First-principles data

1. ordered Sc0.25Ga0.25Al0.5N [Pmm2], +2% biaxial strain in the (001) plane, other dimensions held: DFT (PBEsol) calculated smallest direct gap 2.638 eV